Computed values

compound  symmetry  case  method  nearest-neighbour C–As distance, charge state +1 [angstrom]  distance of the C atom from the lattice site, charge +1 [angstrom]  nearest-neighbour C–As distance, charge state 0 [angstrom]  distance of the C atom from the lattice site, charge 0 [angstrom]  nearest-neighbour C–As distance, charge state -1 [angstrom]  distance of the C atom from the lattice site, charge -1 [angstrom]
ordered AlSb$_{0.5}$As$_{0.5}$  P$\bar{4}$m2, #115  C substituting for Al, an ordered alloy  DD-RSH-CAM  2.13  0.03  2.19  0.03  2.28  0.02